Simulation summary

YNi$_{4}$In$_{8}$ (#139) by DFT (PBE) -> magnetization M 0.0 μB/atom
Pb$_{3}$HfNb$_{2}$O$_{9}$ (#65) by DFT (PBE) -> average volume per atom 14 Å³/atom
SnSi6C7 (R3m), -2.25% uniaxial strain along [0001] by PBEsol+D3 -> calculated band-gap energy 0.4 eV
TiHf$_{2}$NbSi$_{4}$ (#47) by DFT (r2SCAN) (remark: doubtful: it includes the strain energy of another functional's geometry) -> formation enthalpy -0.4 eV/atom
NbTi3C2Si2 (Pmm2) by DFT (PBE) -> density of states N(E) averaged over approximately E$_{F}$ ± 0.2 eV 0.647 states/eV per atom
Na$_{5}$LiS$_{6}$ (#38), -1.5% biaxial strain in the (001) plane by DFT (PBE) -> hole conductivity effective mass (directional harmonic mean) 0.968 m_0, E$_{strain}$ 1.689 meV atom⁻¹, avg. in-plane stress (+ = tension) -0.847 GPa
Al2SeS (P-6m2) by DFT (r2SCAN) (remark: doubtful: it includes the strain energy of another functional's geometry) -> formation enthalpy -0.9 eV/atom
LuYZrTa (#25), at 4 GPa by DFT (r2SCAN) -> average volume per atom 24 Å³/atom
W$_{2}$MoSi$_{6}$ (#21) by PET-OMat-S+D3(BJ) (machine-learned potential) (remark: without LO-TO splitting) -> highest phonon wavenumber at q = 0 (without LO–TO splitting) 437 cm-1
Hf₂TeSeS₂, 2D sheet by HSE06@PBE -> calculated band-gap energy 1.4 eV
Au2Br3 (R-3c) by DFT (PBEsol) -> formation enthalpy -0.1 eV/atom
La3CrGeSi (Pnma) by DFT (PBE) -> largest single-site spin moment (m$_{max}$) 3.130 Bohr magnetons